DFT results

Compound  System  Method  Remark  Wave number (harmonic) [cm⁻¹]
α-cristobalite SiO2(101) with 4.9 single silanols per nm²  band of the O-H stretch of weakly hydrogen-bonded OH bonded to Si (the higher in wavenumber of 2 such; one mode per cell) at the reacting site after the step O-SiMe3* + ZnEt2 → O-ZnEt* + SiMe3Et (earlier: SiMe3(NMe2) binds at O-H and loses NMe2 as HNMe2), 1.6 nm² cell  rev-vdW-DF2  such values missed their lab check in r2SCAN+rVV10; the product may have lower forms  3629